Ni9SiSb2 (space group P-3m1) by r²SCAN, for the best-conducting or the mean polarisation (remark: above a zero of ε1 at 0.56 eV that is too damped to count) => energy of the lowest plasmon for the best-conducting or the mean polarisation 17.78 eV
CdZn2O3 (space group Cc) by HSE06 => computed least direct gap 1.72 eV, computed band gap with spin-orbit coupling 1.72 eV
Ce2Zr2O7 (space group Fd-3m) by r²SCAN => energy of formation -3.77 eV/atom
Bi2GeTe4 (space group R-3m) by AMSET without the carriers' screening of phonons (r²SCAN's bands fitted to HSE06's, with spin-orbit coupling) => mobility of electrons at 600 K by AMSET 130 cm²/(V s), peak power factor with electrons at 600 K by AMSET 10.6 μW/(cm K²), Seebeck coefficient with 10¹⁹ electrons per cm³ at 600 K by AMSET -129 μV/K, peak figure of merit with electrons at 600 K for an assumed lattice 0.29, mobility of electrons at 600 K by AMSET along the second-best axis 185 cm²/(V s), rate at which polar phonons scatter electrons in the pure crystal at 600 K 72.2 per ps
Sc5O7 (space group C2/m), (101) facet by PBEsol => surface energy 1.19 J/m2
Sr2Ge3O8 (space group C2/m) by r²SCANh (remark: without LO-TO splitting) => top optical phonon 727 cm-1
SmNi2Ge2 (space group I4/mmm), (116) surface, no spin by r²SCAN => surface energy 1.38 J/m2
HfZr2N4 (space group Pnma), temperature: 300 by r²SCAN => lattice thermal conductivity along c at 300 K by the Boltzmann equation in r2SCAN 3.22 W/(m K)